Calculated properties

Crystal & Functional & Remark & Distance to the nearest S atom (at its lowest site) [Å] & Height above the clean surface's outermost atom (at its lowest site) [Å] & Bader charge (at its lowest site) [e] & Magnitude of its Hirshfeld spin moment (at its lowest site) [μB] \\
\hline
isolated Zr adatom on a 1T-SnS2 monolayer & r2SCAN+rVV10 & may depend on the cell and k-mesh & 2.40 & 0.73 & 1.80 & 0.10 \\